compound & space group & functional & smallest first-neighbour distance of lanthanum [angstrom] & maximum first-shell La–neighbour separation r_max [angstrom] \\
\hline
Ba2LaNbO6 & C2/m & PBEsol & 2.368 & 2.374 \\